Computed values

HSE06 on r2SCAN geometries run on SiC [P6_3mc], substitutional Al on the Si site at the C core of the vacancy Frank partial, 4H polytype, Burgers vector 1/4[0001], line along ⟨11-20⟩, fault plane (0001), lowest core structure found, one defect per 12.3 Å of line (remark: the same calculation in r2SCAN missed its lab check in Si) finished: defect–dislocation interaction energy at defect charge q = -1, with attraction counted as positive = 0.84 eV
r2SCAN run on Si [Fd-3m], interstitial W at the perfect 60° dislocation, Burgers vector 1/2⟨110⟩, line along ⟨110⟩, glide plane (111), core structure: glide set, with a 5/7 ring and its core atoms paired along the line, one defect per 15.4 Å of line (remark: this method missed its lab check) finished: defect–dislocation interaction energy at defect charge q = +1, with attraction counted as positive = 0.61 eV
HSE06 on r2SCAN geometries run on InP [F-43m], indium vacancy in the core of the 30° In-core Shockley partial, Burgers vector 1/6⟨112⟩, line along ⟨110⟩, glide plane (111), core structure: glide set, with its core atoms paired along the line, one defect per 16.7 Å of line (remark: the same calculation in r2SCAN missed its lab check in Si; the core shifts or is rebuilt, so it depends on the defects' spacing; includes the potential of a charged line, which depends on the cell; a neighbour fills the vacancy at the core or in the bulk) finished: binding energy to the dislocation (positive = attractive) at a Fermi level 0.83 eV above the VBM = 1.92 eV, binding energy to the dislocation (positive = attractive) at a Fermi level 1.33 eV above the VBM = 1.47 eV
r2SCAN run on GaAs [F-43m], interstitial F at the As core of the 90° Shockley partial, Burgers vector 1/6⟨112⟩, line along ⟨110⟩, glide plane (111), core structure: glide set, with the double-period reconstruction, one defect per 16.0 Å of line (remark: this method missed its lab check in Si; includes the potential of a charged line, which depends on the cell) finished: defect–dislocation interaction energy at defect charge q = -1, with attraction counted as positive = 0.97 eV
HSE06 on r2SCAN geometries run on AlN [P6_3mc], substitutional Cr on the Al site at a pure-screw threading dislocation (b = c), Burgers vector [0001], line along [0001], lowest core structure found, one defect per 10.0 Å of line (remark: the same calculation in r2SCAN missed its lab check in Si) finished: binding energy to the dislocation (positive = attractive) at a Fermi level 1.8 eV above the VBM = 1.33 eV, binding energy to the dislocation (positive = attractive) at a Fermi level 3.94 eV above the VBM = 2.96 eV
HSE06 on r2SCAN geometries run on Ge [Fd-3m], interstitial C at the 90° Shockley partial, Burgers vector 1/6⟨112⟩, line along ⟨110⟩, glide plane (111), core structure: glide set, with the double-period reconstruction, one defect per 16.1 Å of line (remark: the same calculation in r2SCAN missed its lab check in Si; the core shifts or is rebuilt, so it depends on the defects' spacing; an electronic state is unsure) finished: defect–dislocation interaction energy at defect charge q = 0, with attraction counted as positive = 2.01 eV